methylated amorphous SiO<sub>2</sub> as a model for SiOCH, with 2.8 Si–CH<sub>3</sub> nm⁻² and 1.4 OH nm⁻², reaction O-H* + SiHCl3 → O-SiCl3* + H2, lateral cell area: 1.45 nm² / optB88-vdW//r2SCAN+rVV10 (remark: r2SCAN+rVV10 missed its lab check on barriers; one patch of a glass that a learned potential made; the slab may have a lower form) / activation barrier (from the adsorbed state): 1.71 eV / transition-state energy (relative to the separated reactants): 1.06 eV
Si(111) covered by 1 ML Cl (one per top Si atom), etch step Cl2(g) → Cl (held as an anion, near the surface but with no covalent bond to it) + Cl (on its neighbour Si and the site's own Si), with the surface's Si-Si (the named bond) parted (the first reaction of Cl2 near the Si-Si back bond of (*Si)2SiCl2; once the site has reacted with 1 Cl2), lateral cell area of 1.15 nm² / RPBE//r2SCAN+rVV10 (remark: r2SCAN+rVV10 missed its lab check on barriers; an adsorbed atom starts beneath the surface; another bond may react more easily; includes the strain of a crowded layer) / activation barrier (from the adsorbed state): 1.72 eV / transition-state energy (relative to the separated reactants): 1.82 eV / reverse barrier: 1.19 eV / overall barrier (largest rise from any state to a later one): 1.82 eV